Relaxed structures from a DFT study of the gas-phase oxidative addition RhCp + HF → RhHCpF

They can include metastable forms and fragments. Learned potentials proposed many of the starting structures.

A free molecule (5 C, 1 F, 6 H and 1 Rh atoms, singlet), relaxed in ωB97X-D3(BJ):
13
pbc="F F F"
Rh 0.178 1.177 0.155
C 0.583 -0.745 0.942
H 1.173 -0.892 1.847
C 1.096 -0.657 -0.38
H 2.142 -0.693 -0.677
C -0.023 -0.375 -1.224
H 0.018 -0.198 -2.299
C -1.247 -0.523 -0.439
H -2.259 -0.377 -0.815
C -0.878 -0.742 0.879
H -1.546 -0.805 1.737
F -0.714 2.852 0.418
H 1.476 1.977 -0.145
